Relaxed structures from a DFT study of these cases:
- P on Si's site with added H near the interface of HfO2/SiO2 on Si(001)
- P on Si's site near the interface of HfO2/SiO2 on Si(001)

They can include metastable forms and reference structures, such as a clean host or a free molecule. Learned potentials proposed many of the starting structures, and made any amorphous part.

A periodic cell (H5Hf33O130PSi121, charge +2), relaxed in r2SCAN:
290
Lattice="10.8885 0 0 0 10.8885 0 1.0762 -0.3654 37.9438" pbc="T T T"
O 2.825 2.732 0.172
Si 4.012 3.847 0.247
O 8.297 8.115 0.225
Si 9.444 9.263 0.222
Si 1.986 7.031 0.325
Si 1.561 1.729 0.38
Si 4.085 9.385 0.376
Si 7.494 1.795 0.517
Si 7.183 6.96 0.457
Si 9.165 3.578 0.562
Si 0.222 8.133 1.524
Si 2.802 0.043 1.588
Si 5.65 2.765 1.631
Si 8.46 0.018 1.692
Si 3.005 5.453 1.706
Si 5.61 8.188 1.716
Si 0.069 2.758 1.837
Si 8.289 5.371 1.778
Si 4.244 1.364 2.945
Si 1.537 4.145 3.038
Si 9.764 6.781 2.967
Si 1.504 9.521 2.967
Si 7.013 9.562 3.01
Si 6.899 4.09 3.127
Si 4.316 6.799 3.097
Si 9.752 1.29 3.17
Si 8.378 8.155 4.347
Si 5.601 0.01 4.361
Si 2.898 2.722 4.36
Si 8.309 2.697 4.421
Si 0.187 5.474 4.425
Si 2.879 8.179 4.366
Si 5.613 5.455 4.512
Si 0.223 10.823 4.47
Si 9.699 4.074 5.745
Si 4.258 9.519 5.737
Si 6.952 1.341 5.755
Si 1.57 1.354 5.764
Si 4.225 4.063 5.777
Si 1.546 6.827 5.761
Si 7.036 6.815 5.771
Si 9.712 9.479 5.774
Si 2.916 -0.007 7.133
Si 8.324 -0.029 7.094
Si 5.612 2.712 7.116
Si 11.043 2.7 7.105
Si 2.878 5.445 7.12
Si 8.375 5.446 7.145
Si 5.625 8.153 7.12
Si 11.068 8.142 7.152
Si 9.666 1.333 8.466
Si 4.28 1.357 8.483
Si 1.495 4.097 8.451
Si 6.982 4.071 8.461
Si 4.265 6.768 8.487
Si 9.72 6.799 8.534
Si 1.547 9.509 8.487
Si 7.004 9.497 8.47
Si 11.008 -0.051 9.815
Si 5.638 -0.032 9.82
Si 2.87 2.737 9.765
Si 8.318 2.72 9.844
Si 2.923 8.149 9.848
Si 5.655 5.416 9.855
Si 11.068 5.426 9.884
Si 8.334 8.157 9.887
Si 1.511 1.35 11.05
Si 6.998 1.291 11.202
Si 4.245 4.054 11.174
Si 9.668 4.068 11.213
Si 1.574 6.787 11.222
Si 6.979 6.784 11.247
Si 4.34 9.486 11.191
Si 9.674 9.522 11.279
P 5.366 2.414 12.306
Si 2.875 -0.005 12.351
Si 11.062 2.652 12.447
Si 2.999 5.492 12.609
Si 8.363 5.469 12.615
Si 11.074 8.129 12.601
Si 5.692 8.178 12.647
Si 8.319 0 12.712
H 6.294 3.355 13.605
Si 1.528 4.069 13.697
Si 4.179 1.235 13.842
Si 1.622 9.559 13.761
Si 9.787 1.352 13.955
Si 9.719 6.803 14.012
Si 4.274 6.914 14.058
Si 7.024 9.513 14.15
Si 7.241 4.342 14.341
Si 2.616 2.556 15.055
Si 11.027 5.216 15.146
Si 0.56 0.168 15.187
Si 3.274 8.776 15.224
Si 5.1 10.411 15.204
Si 8.877 2.995 15.34
Si 5.866 5.904 15.449
O 1.617 1.364 15.539
Si 8.256 7.936 15.53
O 10.078 4.023 15.803
O 6.953 7.031 15.9
H 0.992 5.887 16.149
O 3.062 3.336 16.394
H 5.34 0.058 16.572
O 8.291 2.161 16.604
O 11.238 10.266 16.598
O 2.518 8.673 16.689
O 5.074 5.495 16.792
O 8.992 8.167 16.967
Si 1.325 9.376 17.581
O 6.523 3.612 17.78
O 10.071 5.939 17.949
Si 2.609 3.38 17.969
Si 7.88 2.76 18.069
O 1.099 4.004 18.09
Si 5.34 4.659 18.155
Si 9.834 7.524 18.225
O 11.28 8.248 18.249
O 2.688 1.881 18.527
O 9.239 3.527 18.544
O 3.864 4.175 18.64
Si 10.533 4.538 18.672
O 2.018 10.267 18.72
O 7.382 1.597 19.038
O 5.987 5.556 19.318
Si 2.104 0.779 19.55
O 9.028 7.745 19.628
O 0.601 1.298 19.891
O 6.677 10.107 19.985
O 10.755 4.826 20.227
Si 7.54 0.577 20.281
O 9.149 0.316 20.374
Si 6.412 5.205 20.849
O 2.98 0.622 20.882
Si 10.402 1.067 21.046
O 7.856 4.547 21.097
Si 9.218 8.02 21.23
Hf 6.01 8.841 21.336
O 5.302 4.173 21.456
O 6.407 6.693 21.512
O 10.398 8.984 21.545
O 7.125 1.212 21.691
O 3.274 5.779 21.659
Hf 9.745 4.5 21.846
O 10.05 2.456 21.879
O 4.158 8.255 21.855
O 9.341 6.615 22.084
O 1.563 7.718 22.141
O 7.883 8.609 22.051
O 2.868 3.165 22.176
Si 3.903 4.39 22.206
O 11.028 0.303 22.331
Si 3.029 7.21 22.361
O 5.391 10.316 22.59
Hf 3.176 1.062 22.813
O 11.314 4.845 23.148
Hf 0.704 9.255 23.114
Hf 7.601 6.675 23.343
O 2.59 9.98 23.281
Hf 6.593 0.87 23.572
O 4.924 1.994 23.604
O 1.597 1.832 23.729
O 6.487 5.046 23.816
O 3.849 4.632 23.858
O 8.879 4.892 23.943
Hf 10.443 1.56 23.957
O 8.422 2.015 24.013
O 3.361 7.239 24.037
O 5.893 7.654 24.028
Hf 4.441 9.222 24.135
Hf 1.859 3.849 24.18
O 11.476 7.849 24.649
Hf 10.444 6.056 24.741
O 10.642 10.622 24.727
O 8.747 7.481 24.794
O 6.225 10.166 24.906
Hf 7.517 3.637 25.011
Hf 5.053 5.957 24.98
O 3.723 0.363 25.051
O 11.007 3.098 25.254
O 1.391 5.501 25.473
O 6.598 1.693 25.566
Hf 4.557 2.23 25.739
O 2.726 3.028 25.9
O 5.601 4.04 25.921
Hf 2.165 7.34 26.006
O 3.723 8.796 26.032
O 6.708 6.294 26.318
O 3.771 6.049 26.504
O 8.608 9.787 26.526
O 9.795 6.008 26.61
Hf 6.823 -0.234 26.773
O 1.457 0.796 26.844
Hf 8.303 7.607 26.788
Hf 10.525 10.442 26.78
O 8.003 3.776 26.907
O 1.281 9.137 26.863
Hf 3.021 10.497 26.9
O 9.926 1.474 27.026
Hf 0.936 2.733 27.15
O 4.695 0.9 27.355
O 6.506 8.82 27.56
Hf 6.509 4.931 27.883
O 9.974 7.955 28.024
O 1.945 6.918 28.066
O 7.271 1.141 28.203
O 10.391 3.926 28.206
O 2.24 3.801 28.316
Hf 8.876 2.51 28.372
O 4.904 3.666 28.428
Hf 3.374 5.484 28.479
O 8.022 6.183 28.546
Hf 9.953 5.866 28.745
O 5.221 6.392 28.846
O 2.768 9.732 28.858
O 10.619 10.347 28.866
Hf 0.834 8.526 28.966
Hf 5.595 1.89 29.194
O 0.919 1.877 29.345
O 7.29 3.479 29.4
Hf 5.764 8.33 29.382
O 5.403 10.482 29.65
O 3.728 1.514 29.9
O 11.067 6.949 30.116
Hf 2.352 2.976 30.19
O 9.271 1.894 30.275
O 2.906 5.124 30.373
O 7.376 8.203 30.368
Hf 3.602 10.368 30.508
Hf 10.892 0.501 30.573
O 9.524 4.675 30.741
O 4.398 8.473 30.889
O 0.92 9.374 30.878
O 5.847 2.504 31.236
Hf 7.92 3.25 31.38
O 1.937 0.869 31.601
O 1.048 3.703 31.644
Si 10.569 4.515 31.95
Si 7.7 8.413 31.933
O 3.492 3.389 32.066
O 7.064 4.931 32.073
Hf 11.151 7.874 32.11
O 9.16 7.856 32.214
O 9.874 0.094 32.27
O 2.382 7.224 32.255
O 7.445 9.962 32.302
Hf 2.504 5.196 32.432
Si 4.82 2.605 32.498
O 7.804 1.721 32.641
O 11.223 5.824 32.621
O 3.207 9.846 32.699
O 6.49 7.598 32.756
Si 8.399 0.253 32.902
O 4.248 1.132 32.905
O 4.71 5.95 32.937
Hf 4.047 7.962 32.937
Si 2.737 0.481 32.982
O 9.757 3.597 33.061
Si 6.359 5.945 33.075
O 5.424 3.325 33.839
O 11.196 8.716 33.923
O 1.909 0.78 34.307
O 2.414 5.191 34.409
O 8.253 0.063 34.534
O 7.166 5.837 34.5
Si 9.967 3.441 34.708
O 3.406 7.618 34.818
O 11.488 2.889 35.079
O 8.779 2.514 35.27
Si 5.093 2.795 35.347
O 9.623 4.91 35.286
O 9.245 7.465 35.255
Si 10.747 8.129 35.335
Si 1.934 1.96 35.417
O 3.469 2.537 35.351
Si 8.469 6.056 35.443
Si 2.427 6.452 35.407
Si 7.795 1.244 35.524
O 6.182 1.576 35.523
O 11.816 6.988 35.754
O 5.413 3.8 36.61
O 10.78 9.221 36.59
O 1.829 1.269 36.895
O 2.855 5.867 36.885
O 8.125 0.771 37.039
O 7.846 5.986 36.958
H 5.807 9.592 37.112
H 10.756 3.66 37.2
O 4.076 7.879 37.882

A periodic cell (H5Hf33O130PSi121, charge +2), relaxed in r2SCAN:
290
Lattice="10.8885 0 0 0 10.8885 0 1.0762 -0.3654 37.9438" pbc="T T T"
O 2.868 2.734 0.174
O 8.337 8.112 0.227
Si 9.479 9.267 0.227
Si 4.05 3.856 0.252
Si 2.024 7.04 0.33
Si 1.601 1.734 0.388
Si 4.128 9.388 0.379
Si 7.533 1.795 0.521
Si 7.216 6.964 0.465
Si 9.205 3.58 0.566
Si 0.264 8.143 1.522
Si 2.848 0.05 1.587
Si 5.7 2.776 1.631
Si 8.503 0.021 1.692
Si 3.045 5.463 1.703
Si 5.65 8.195 1.722
Si 0.111 2.765 1.84
Si 8.329 5.376 1.778
Si 4.295 1.371 2.943
Si 1.579 4.155 3.042
Si 9.809 6.786 2.965
Si 1.553 9.525 2.968
Si 7.056 9.569 3.016
Si 6.951 4.094 3.136
Si 4.358 6.803 3.102
Si 9.798 1.292 3.173
Si 2.954 2.734 4.349
Si 8.425 8.157 4.345
Si 5.65 0.019 4.364
Si 8.37 2.702 4.433
Si 0.232 5.485 4.426
Si 2.926 8.185 4.37
Si 5.659 5.458 4.51
Si 0.28 10.831 4.469
Si 4.304 9.532 5.744
Si 1.635 1.365 5.756
Si 6.994 1.358 5.761
Si 4.262 4.081 5.781
Si 9.759 4.087 5.763
Si 1.583 6.841 5.767
Si 7.082 6.816 5.771
Si 9.76 9.487 5.764
Si 2.968 0.012 7.141
Si 8.382 -0.012 7.083
Si 0.261 2.728 7.111
Si 5.649 2.727 7.12
Si 2.923 5.467 7.128
Si 5.673 8.155 7.112
Si 8.409 5.444 7.151
Si 0.219 8.154 7.155
Si 9.775 1.331 8.422
Si 7.073 9.491 8.447
Si 4.334 1.378 8.503
Si 1.593 4.111 8.501
Si 7.011 4.069 8.48
Si 4.31 6.784 8.498
Si 9.767 6.788 8.527
Si 1.6 9.515 8.484
Si 5.691 -0.049 9.796
Si 11.085 -0.035 9.816
Si 8.422 2.711 9.786
Si 2.978 2.76 9.857
Si 5.685 5.431 9.882
Si 11.109 5.431 9.892
Si 2.965 8.168 9.856
Si 8.391 8.157 9.872
Si 7.292 1.084 11.008
Si 1.552 1.387 11.078
Si 9.684 4.079 11.21
Si 1.573 6.838 11.22
Si 6.993 6.831 11.233
Si 4.364 9.528 11.202
Si 9.738 9.518 11.248
Si 4.246 4.189 11.304
H 6.305 2.165 12.037
Si 2.974 0.103 12.383
Si 11.056 2.659 12.45
Si 8.319 5.463 12.58
Si 5.681 8.192 12.646
Si 11.116 8.181 12.599
Si 8.372 -0.083 12.709
Si 2.915 5.575 12.659
P 5.411 2.993 12.934
Si 1.491 4.067 13.734
Si 1.671 9.648 13.763
Si 9.771 1.33 13.934
Si 4.19 1.331 14.002
Si 9.709 6.828 13.955
Si 6.975 4.205 14.121
Si 4.237 6.974 14.077
Si 7.002 9.49 14.163
Si 2.553 2.568 15.129
Si 10.888 5.188 15.103
Si 0.53 0.196 15.198
Si 8.677 2.928 15.219
Si 3.275 8.833 15.256
Si 5.13 10.448 15.274
Si 5.794 5.843 15.392
Si 8.238 7.874 15.5
O 1.503 1.43 15.64
O 9.761 4.091 15.641
O 7.029 6.821 15.797
H 0.798 5.791 16.188
O 3.019 3.381 16.437
O 8.138 2.156 16.536
O 11.179 10.234 16.568
H 5.424 0.017 16.659
O 2.489 8.69 16.701
O 5.043 5.482 16.772
O 8.921 8.132 16.958
Si 1.27 9.375 17.574
O 6.438 3.591 17.803
Si 7.806 2.741 18.031
Si 2.553 3.409 18.004
O 9.998 5.925 17.968
O 1.026 3.997 18.08
Si 5.283 4.673 18.159
Si 9.776 7.513 18.222
O 11.226 8.235 18.227
O 9.182 3.496 18.473
O 2.652 1.912 18.564
O 3.799 4.23 18.666
Si 10.459 4.517 18.668
O 1.945 10.291 18.705
O 7.355 1.562 19.002
O 5.954 5.574 19.308
Si 2.052 0.789 19.557
O 8.984 7.758 19.627
O 11.441 1.311 19.901
O 6.641 10.097 19.983
O 10.688 4.778 20.223
Si 7.501 0.571 20.272
O 9.108 0.31 20.387
Si 6.384 5.208 20.837
O 2.929 0.605 20.884
Si 10.36 1.064 21.059
O 7.823 4.539 21.079
Si 9.184 8.019 21.232
Hf 5.981 8.834 21.34
O 5.273 4.176 21.444
O 6.384 6.69 21.511
O 10.37 8.975 21.548
O 7.074 1.221 21.672
O 3.242 5.775 21.66
O 10.009 2.448 21.896
Hf 9.7 4.488 21.861
O 4.13 8.249 21.854
O 9.304 6.608 22.076
O 1.535 7.714 22.144
O 7.854 8.61 22.058
O 2.845 3.159 22.172
Si 3.876 4.387 22.202
O 10.991 0.296 22.338
Si 3.001 7.206 22.363
O 5.359 10.313 22.589
Hf 3.148 1.055 22.812
O 11.286 4.84 23.146
Hf 0.676 9.25 23.118
Hf 7.574 6.675 23.348
O 2.563 9.974 23.285
Hf 6.566 0.869 23.563
O 4.897 1.99 23.602
O 1.571 1.827 23.726
O 6.463 5.041 23.813
O 3.825 4.628 23.854
O 8.852 4.889 23.946
Hf 10.418 1.554 23.97
O 8.395 2.007 24.012
O 3.337 7.236 24.038
O 5.866 7.651 24.028
Hf 4.416 9.22 24.139
Hf 1.834 3.844 24.177
Hf 10.423 6.051 24.743
O 11.454 7.844 24.654
O 10.625 10.615 24.735
O 8.728 7.478 24.794
O 6.205 10.165 24.901
Hf 7.489 3.631 25.013
Hf 5.029 5.95 24.98
O 3.701 0.356 25.051
O 10.987 3.095 25.257
O 1.372 5.497 25.47
O 6.572 1.69 25.561
Hf 4.534 2.224 25.738
O 2.704 3.025 25.897
O 5.576 4.035 25.921
Hf 2.144 7.335 26.008
O 3.704 8.79 26.035
O 6.692 6.287 26.315
O 3.75 6.044 26.505
O 8.59 9.785 26.526
O 9.779 6.006 26.613
Hf 6.804 -0.237 26.769
O 1.441 0.792 26.849
Hf 8.287 7.604 26.79
Hf 10.508 10.435 26.788
O 7.984 3.771 26.905
O 1.266 9.133 26.866
Hf 3.004 10.491 26.905
O 9.911 1.47 27.025
Hf 0.924 2.731 27.154
O 4.678 0.896 27.354
O 6.491 8.816 27.558
Hf 6.496 4.929 27.886
O 9.96 7.955 28.024
O 1.928 6.913 28.068
O 7.256 1.139 28.198
O 10.377 3.924 28.206
O 2.23 3.8 28.318
Hf 8.862 2.506 28.373
O 4.894 3.664 28.435
Hf 3.362 5.484 28.483
O 8.009 6.183 28.548
Hf 9.941 5.865 28.748
O 5.21 6.391 28.845
O 2.756 9.727 28.86
O 10.607 10.345 28.872
Hf 0.822 8.524 28.97
Hf 5.586 1.887 29.198
O 0.914 1.877 29.349
O 7.284 3.48 29.401
Hf 5.76 8.329 29.387
O 5.394 10.479 29.649
O 3.721 1.51 29.903
O 11.055 6.948 30.117
Hf 2.349 2.975 30.194
O 9.262 1.89 30.273
O 2.899 5.122 30.377
O 7.374 8.205 30.371
Hf 3.593 10.364 30.511
Hf 10.888 0.5 30.578
O 9.524 4.671 30.746
O 4.394 8.471 30.89
O 0.918 9.372 30.881
O 5.846 2.5 31.237
Hf 7.917 3.249 31.384
O 1.935 0.867 31.608
O 1.05 3.699 31.65
Si 7.701 8.415 31.937
Si 10.57 4.512 31.955
O 3.496 3.389 32.069
O 7.067 4.931 32.08
Hf 11.153 7.872 32.116
O 9.162 7.86 32.217
O 9.874 0.097 32.275
O 2.385 7.22 32.258
O 7.446 9.965 32.306
Hf 2.505 5.193 32.44
Si 4.823 2.602 32.503
O 7.805 1.723 32.646
O 11.225 5.823 32.624
O 3.206 9.844 32.7
O 6.493 7.599 32.761
Si 8.399 0.254 32.909
O 4.25 1.129 32.905
O 4.716 5.949 32.946
Hf 4.05 7.96 32.941
Si 2.739 0.48 32.987
O 9.763 3.595 33.069
Si 6.365 5.946 33.084
O 5.436 3.32 33.841
O 11.206 8.714 33.926
O 1.921 0.78 34.317
O 2.421 5.194 34.416
O 8.259 0.063 34.539
O 7.178 5.841 34.507
Si 9.98 3.441 34.717
O 3.411 7.622 34.82
O 11.503 2.889 35.086
O 8.795 2.512 35.278
O 9.634 4.911 35.291
O 9.258 7.467 35.259
Si 10.76 8.131 35.343
Si 1.951 1.963 35.426
O 3.485 2.542 35.356
Si 5.111 2.797 35.354
Si 2.438 6.454 35.416
Si 7.81 1.243 35.535
O 6.198 1.577 35.533
Si 8.482 6.058 35.451
O 11.826 6.986 35.76
O 5.439 3.806 36.611
O 10.802 9.226 36.592
O 1.858 1.274 36.906
O 2.877 5.876 36.89
O 8.151 0.768 37.047
O 7.865 5.992 36.967
H 5.855 9.592 37.117
H 10.792 3.67 37.204
O 4.119 7.883 37.879

A periodic cell (H5Hf33O130PSi121), relaxed in r2SCAN:
290
Lattice="10.8885 0 0 0 10.8885 0 1.0762 -0.3654 37.9438" pbc="T T T"
O 2.864 2.74 0.131
O 8.326 8.121 0.184
Si 9.471 9.277 0.248
Si 4.044 3.864 0.273
Si 1.601 1.743 0.407
Si 2.013 7.056 0.362
Si 4.112 9.396 0.404
Si 7.209 6.979 0.483
Si 7.522 1.807 0.553
Si 9.194 3.588 0.59
Si 0.252 8.157 1.528
Si 2.837 0.061 1.601
Si 5.686 2.792 1.637
Si 8.495 0.029 1.701
Si 3.039 5.473 1.708
Si 5.643 8.205 1.73
Si 0.112 2.775 1.843
Si 8.318 5.394 1.783
Si 4.284 1.39 2.961
Si 9.794 6.804 2.984
Si 1.539 9.54 2.986
Si 7.044 9.583 3.034
Si 6.938 4.113 3.147
Si 1.571 4.168 3.06
Si 4.352 6.814 3.117
Si 9.794 1.304 3.183
Si 5.64 0.041 4.371
Si 2.942 2.749 4.364
Si 8.359 2.716 4.431
Si 0.223 5.501 4.43
Si 2.921 8.2 4.376
Si 8.414 8.176 4.358
Si 0.267 -0.043 4.483
Si 5.656 5.478 4.523
Si 1.621 1.381 5.777
Si 6.993 1.372 5.775
Si 4.261 4.093 5.793
Si 9.743 4.102 5.767
Si 7.069 6.847 5.796
Si 1.576 6.856 5.774
Si 9.745 9.506 5.787
Si 4.294 9.558 5.75
Si 8.377 0.009 7.108
Si 0.231 2.739 7.118
Si 5.647 2.741 7.129
Si 2.923 5.487 7.127
Si 5.673 8.211 7.123
Si 2.958 0.024 7.156
Si 8.399 5.457 7.158
Si 0.213 8.168 7.16
Si 4.324 1.39 8.516
Si 9.743 1.37 8.467
Si 1.572 4.13 8.482
Si 7.004 4.088 8.497
Si 4.301 6.84 8.479
Si 9.75 6.816 8.535
Si 1.574 9.535 8.502
Si 7.041 9.559 8.498
Si 11.066 -0.013 9.836
Si 8.372 2.715 9.84
Si 2.943 2.775 9.83
Si 5.655 5.477 9.844
Si 5.684 0.017 9.866
Si 11.105 5.448 9.883
Si 2.956 8.191 9.862
Si 8.372 8.186 9.879
Si 1.579 1.371 11.093
Si 9.697 4.09 11.202
Si 4.266 4.171 11.224
Si 1.59 6.823 11.22
Si 6.995 6.828 11.232
Si 4.347 9.55 11.216
Si 7.085 1.306 11.255
Si 9.71 9.542 11.273
H 6.768 3.834 11.414
Si 3.03 0.147 12.444
Si 11.071 2.658 12.433
P 5.94 2.992 12.358
Si 2.941 5.517 12.639
Si 8.378 5.499 12.586
Si 5.68 8.191 12.637
Si 11.137 8.199 12.584
Si 8.327 -0.065 12.739
Si 1.527 4.023 13.741
Si 1.703 9.637 13.74
Si 9.802 1.319 13.929
Si 4.407 1.416 13.9
Si 9.762 6.845 13.945
Si 7.042 4.152 14.028
Si 4.245 6.937 14.054
Si 6.973 9.475 14.195
Si 2.672 2.495 15.062
Si 10.931 5.181 15.082
Si 0.582 0.189 15.171
Si 8.725 2.942 15.188
Si 3.283 8.793 15.238
Si 5.07 10.449 15.245
Si 5.821 5.76 15.311
Si 8.234 7.833 15.467
O 1.596 1.387 15.624
O 9.805 4.097 15.666
O 7.089 6.698 15.737
H 0.827 5.789 16.179
O 3.071 3.329 16.407
O 8.172 2.174 16.519
O 11.195 10.249 16.565
H 5.369 -0.046 16.654
O 5.097 5.421 16.728
O 2.48 8.65 16.697
O 8.882 8.084 16.965
Si 1.272 9.361 17.542
Si 2.589 3.378 17.949
O 6.472 3.56 17.875
Si 7.851 2.72 18.011
O 10.024 5.91 17.995
O 1.062 3.972 18.072
Si 5.304 4.65 18.126
Si 9.773 7.499 18.2
O 11.207 8.246 18.225
O 9.22 3.469 18.499
O 2.676 1.894 18.563
O 3.82 4.209 18.642
Si 10.498 4.491 18.646
O 1.947 10.259 18.707
O 7.43 1.516 18.979
O 5.941 5.573 19.296
Si 2.062 0.766 19.527
O 8.995 7.738 19.634
O 0.565 1.296 19.895
O 6.664 10.079 19.988
O 10.723 4.741 20.218
Si 7.527 0.555 20.26
O 9.126 0.271 20.433
Si 6.383 5.193 20.81
O 2.929 0.591 20.875
Si 10.386 1.045 21.056
O 7.828 4.537 21.081
Si 9.193 7.997 21.227
Hf 5.995 8.808 21.317
O 5.281 4.161 21.442
O 6.38 6.667 21.511
O 10.363 8.961 21.583
O 7.077 1.217 21.655
O 3.25 5.765 21.665
Hf 9.716 4.473 21.828
O 10.025 2.426 21.904
O 4.142 8.239 21.881
O 9.32 6.588 22.082
O 7.854 8.578 22.058
O 2.846 3.151 22.171
Si 3.885 4.372 22.195
O 1.544 7.703 22.152
O 11.037 0.288 22.337
Si 3.009 7.192 22.37
O 5.387 10.286 22.579
Hf 3.144 1.042 22.788
O 11.288 4.822 23.146
Hf 0.688 9.241 23.123
Hf 7.578 6.644 23.334
O 2.579 9.963 23.288
Hf 6.574 0.857 23.54
O 4.899 1.966 23.585
O 1.585 1.819 23.735
O 6.466 5.016 23.821
O 3.835 4.608 23.853
Hf 10.43 1.547 23.959
O 8.404 1.989 24.011
O 8.856 4.872 23.952
O 3.342 7.215 24.046
O 5.875 7.624 24.039
Hf 4.432 9.202 24.128
Hf 1.841 3.834 24.174
Hf 10.425 6.04 24.734
O 11.457 7.836 24.66
O 10.63 10.608 24.734
O 8.725 7.46 24.788
O 6.215 10.154 24.895
Hf 7.499 3.615 25.013
Hf 5.035 5.932 24.985
O 3.712 0.343 25.058
O 10.995 3.08 25.259
O 6.576 1.678 25.549
O 1.375 5.487 25.467
Hf 4.537 2.207 25.721
O 2.711 3.018 25.9
O 5.583 4.019 25.931
Hf 2.151 7.324 26.009
O 3.711 8.779 26.03
O 6.694 6.28 26.324
O 3.754 6.03 26.508
O 8.598 9.777 26.523
O 9.785 6.002 26.609
Hf 6.814 -0.237 26.758
O 1.45 0.782 26.849
Hf 8.293 7.594 26.784
Hf 10.517 10.427 26.789
O 7.991 3.764 26.906
O 1.275 9.127 26.867
Hf 3.015 10.481 26.903
O 9.919 1.46 27.033
Hf 0.934 2.722 27.157
O 4.684 0.898 27.353
O 6.49 8.823 27.558
Hf 6.504 4.923 27.892
O 9.968 7.952 28.019
O 1.938 6.91 28.069
O 7.26 1.14 28.193
O 10.384 3.92 28.202
O 2.235 3.798 28.319
Hf 8.871 2.502 28.377
O 4.899 3.676 28.455
Hf 3.373 5.478 28.492
O 8.018 6.179 28.548
Hf 9.951 5.862 28.749
O 5.218 6.396 28.847
O 2.767 9.726 28.865
O 10.615 10.341 28.873
Hf 0.83 8.519 28.975
Hf 5.591 1.886 29.204
O 0.92 1.874 29.348
O 7.294 3.477 29.403
Hf 5.759 8.336 29.388
O 5.402 10.492 29.66
O 3.722 1.514 29.897
O 11.063 6.945 30.112
Hf 2.351 2.978 30.2
O 9.273 1.888 30.272
O 2.899 5.121 30.38
O 7.375 8.212 30.368
Hf 3.597 10.37 30.52
Hf 10.894 0.497 30.583
O 9.533 4.672 30.739
O 4.398 8.479 30.889
O 0.92 9.369 30.883
O 5.846 2.508 31.237
Hf 7.923 3.252 31.393
O 1.938 0.865 31.605
O 1.05 3.696 31.654
Si 7.706 8.412 31.937
Si 10.572 4.512 31.957
O 3.499 3.389 32.069
O 7.067 4.935 32.073
Hf 11.16 7.875 32.136
O 9.168 7.851 32.198
O 9.876 0.099 32.275
O 2.39 7.219 32.256
O 7.456 9.96 32.31
Si 4.826 2.604 32.511
Hf 2.51 5.192 32.459
O 7.804 1.715 32.627
O 11.231 5.823 32.62
O 3.203 9.844 32.698
O 6.497 7.597 32.755
Si 8.403 0.254 32.919
O 4.253 1.122 32.883
O 4.719 5.951 32.943
Si 2.739 0.482 32.992
Hf 4.051 7.96 32.956
O 9.754 3.601 33.063
Si 6.37 5.944 33.09
O 5.438 3.32 33.844
O 11.192 8.727 33.926
O 1.918 0.784 34.314
O 2.431 5.207 34.421
O 8.257 0.073 34.543
O 7.18 5.841 34.504
Si 9.976 3.447 34.724
O 3.408 7.626 34.814
O 11.502 2.891 35.065
O 9.251 7.474 35.236
O 3.481 2.547 35.325
O 8.781 2.519 35.253
O 9.633 4.921 35.278
Si 1.95 1.964 35.439
Si 5.108 2.804 35.372
Si 2.435 6.462 35.438
Si 10.749 8.146 35.356
O 6.193 1.576 35.521
Si 8.479 6.067 35.468
Si 7.806 1.249 35.555
O 11.816 6.989 35.729
O 5.437 3.815 36.611
O 10.802 9.233 36.595
O 1.86 1.278 36.905
O 2.866 5.895 36.902
O 7.86 6.002 36.969
O 8.157 0.788 37.054
H 5.836 9.603 37.137
H 10.758 3.647 37.207
O 4.107 7.894 37.871
